Simulation summary

We ran r²SCAN on Ni2GaGe in No. 25 (spin-orbit: if heavy) and found that its 300 K resistivity of 8-nm-wide square nanowires from r2SCAN, corrected for spin-orbit interaction where applicable is 10.3 μΩ cm.

We ran r2SCAN, for the best-conducting or the mean polarisation on ScCu3Al2 in No. 164 (remark: above a zero of ε1 at 3.61 eV that is too damped to count) and found that its ħω_p of the lowest plasmon (most conductive polarisation or polarisation average) is 15.05 eV.

When LiZnP in No. 216 is calculated with HSE06, the calculated smallest direct gap is 2.58 eV.

We ran PBEsol on ScTi2N3 in No. 71 and found that its shear modulus is 191 GPa and its E is 465 GPa.

We ran DD-r2SCANH on Mg3BeS4 in No. 31 and found that its calculated bandgap energy is 5.83 eV.

We ran r²SCAN on NaSmRhTaO6 in P21/m and found that its static dielectric constant is 38.8.

We ran r2SCAN+rVV10 on PbLuMn2Te8 in Amm2 and found that its ΔR between polarizations at 633 nm is 5 points and its a* − b* is 10.

When Y4NiRh3BiTe3 in No. 160 is calculated with r2SCAN+rVV10, the B_0 is 104 GPa.